UCd2O5 [C2/c], +1% biaxial strain in the (001) plane
functional: PBEsol
hole mass (harmonic mean over directions): 2.117 m_e
energy relative to the unstrained cell: 0.836 meV/atom
mean in-plane stress, positive in tension: 0.953 GPa

C$_{10}$H$_{14}$O$_4$Pt [P-1], P = 1.5 GPa
functional: LDA
remark: doubtful
hole mass (harmonic mean over directions): 1.799 m_e

Mg$_2$Zn$_5$STe$_6$ [Cm]
functional: PBEsol
hole mass (harmonic mean over directions): 0.376 m_e

As$_2$Se$_3$ [P-3m1]
functional: rev-vdW-DF2
remark: doubtful
hole mass (harmonic mean over directions): 0.504 m_e

Ag$_3$HfBr$_7$ [Cm]
functional: r2SCAN
hole mass (harmonic mean over directions): 1.611 m_e

double perovskite MgLa$_2$GeO$_6$, (0001) in-plane biaxial strain of -2%
functional: PBEsol
remark: doubtful
hole mass (harmonic mean over directions): 1.683 m_e

In$_2$GaB$_2$N$_5$ [Cm]
functional: r2SCAN
remark: doubtful
hole mass (harmonic mean over directions): 1.156 m_e

Y$_3$GaO$_6$ [Cmc2$_1$], (001) in-plane biaxial strain of -1%
functional: HSE06
remark: doubtful
hole mass (harmonic mean over directions): 1.994 m_e

CO$_2$ [Pbcn]
functional: rev-vdW-DF2
remark: doubtful
hole mass (harmonic mean over directions): 3.178 m_e

AuInGeSe$_4$ [I-4], using the AgInGeSe$_4$ cell parameters
functional: r2SCAN
hole mass (harmonic mean over directions): 0.392 m_e

Ba2Ag2Te2Se [C2/m]
functional: vdW-DF-cx
remark: doubtful
hole mass (harmonic mean over directions): 0.384 m_e

C3I3N3 [R-3c]
functional: r²SCAN+rVV10
remark: doubtful
hole mass (harmonic mean over directions): 2.983 m_e

CrHfF$_6$ [I4/mmm]
functional: PBEsol
hole mass (harmonic mean over directions): 2.127 m_e
largest spin moment on one atom: 3.692 μB
magnetocrystalline anisotropy (positive for an easy axis): 0.123 meV/atom
magnetocrystalline anisotropy per volume (positive for an easy axis): 1.164 MJ/m³
orbital moment of the most magnetic element: -0.065 μB

ZnAg$_2$SiTe$_3$S [P1]
functional: PBEsol+D3
hole mass (harmonic mean over directions): 0.198 m_e

PbReF6 [R-3]
functional: r2SCAN
remark: doubtful
hole mass (harmonic mean over directions): 2.871 m_e

Al$_2$Ti$_2$O$_7$ [C2/c], P = 3 GPa
functional: r2SCAN
remark: doubtful
hole mass (harmonic mean over directions): 3.039 m_e